- the reaction Ru(C6H6)(tmm)* + O* → Ru(tmm)* + cyclo[CH(O)CHCHCHCHCH]* on Ru(0001), tmm: trimethylenemethane: harmonic transition-state theory on RPBE//rev-vdW-DF2 (remark: only an estimate, as no saddle converged) base-10 logarithm of the per-site forward rate constant in s⁻¹ at 200 °C and unit coverages -1.3, base-10 logarithm of the per-site forward rate constant in s⁻¹ at 300 °C and unit coverages 1.0, base-10 logarithm of the per-site forward rate constant in s⁻¹ at 400 °C and unit coverages 2.7, log10 of the reverse rate constant in s⁻¹ at 300 °C, per site at unit coverages -2.8
- ligand redistribution TiCl4(g) + Si2H6(g) → TiHCl3(g) + SiH3SiH2Cl(g): PW6B95-D3(BJ)//ωB97X-D3(BJ) (remark: not checked against measurements) activation enthalpy at 298 K relative to the separated reactants on the singlet surface 110.1 kJ/mol
- In-Ga-O in the amorphous phase (In:Ga at. ratio 2:1), Ga atom (bonded to 6 O; 3.63 Å from the defect) at an O vacancy holding one H (charge +1; as H on metal; the missing O was bonded to 2 In and 1 Ga; nearest metals In at 2.0 Å, In at 2.1 Å, Ga at 2.8 Å, In at 3.1 Å and Ga at 3.2 Å): r2SCAN (remark: not checked against measurements; a learned potential made the glass; includes a lasting rearrangement of the glass; without the cell's charged background, about 0.2 eV higher per unit of positive charge; with the core hole its sign may differ) initial-state Ga 1s core-level binding energy shift relative to the Ga average in the defect-free film -0.31 eV, initial-state Ga 1s core-level shift (CLS) from the same atom's binding energy in the pristine structure 0.00 eV
- the reaction Si3H8* → SiH3SiH2* + SiH3* on Si-terminated tetragonal WSi2(112): harmonic transition-state theory on rev-vdW-DF2 (remark: this method missed its lab check on barriers) log10 of the forward rate coefficient in s⁻¹ at 200 °C 6.9, log10 of the forward rate coefficient in s⁻¹ at 300 °C 7.8, log10 of the forward rate coefficient in s⁻¹ at 400 °C 8.4, log10 of the reverse rate constant in s⁻¹ at 300 °C, per site at unit coverages -4.4, log10 of the reactive sticking coefficient at 300 °C -4.2
- gaseous MoH(cyclo[CH2CHCHCHCHCHCH])(OC6H5)(CO)2: ωB97X-D3(BJ) (remark: a species has a lower, rearranged form) molecular dipole moment 4.54 D
- rutile TiO2 with 4 Ga for Ti and 2 O vacancies in 8 formula units, lowest arrangement found, stress-free, space group P1: DD-PBE0 on r2SCAN+rVV10 geometries (remark: not checked against measurements; the rutile cell is probably only metastable) calculated band gap 4.11 eV
- m-HfO2 (100) slab in vacuum (P21/c, 6 cation layers), with 2 × (O added as a peroxide) on each face per 27 Å² cell: HSE06 on r2SCAN+rVV10 geometries (remark: not checked against measurements) surface energy γ (mean of both faces, relative to the crystal and free O2 at 0 K) 2.31 J m⁻², formation energy relative to monoclinic P21/c bulk and gas-phase O2 at 0 K 652.7 meV per cation, adsorption energy per O atom as peroxide, relative to the bare film and O2 (negative if favorable) 0.412 eV, absolute value of the vacuum-level discontinuity across the film 0.01 eV, IP − IP_bare (each from the bulk valence band edge and averaged over both faces) 1.56 eV
- low-density a-InGaZnO4 model with ρ = 4.75 g·cm⁻³, Zn atom (bonded to 4 O; 3.75 Å from the defect) at interstitial H (charge -1; as H on metal; nearest metals Zn at 1.6 Å, In at 2.1 Å, Zn at 2.1 Å, Ga at 3.0 Å and In at 3.2 Å): HSE06 on r2SCAN geometries (remark: such values missed their lab check; a learned potential made the glass; usually not the lowest form at this charge) ⁶⁷Zn NQCC (C_Q) 26.6 MHz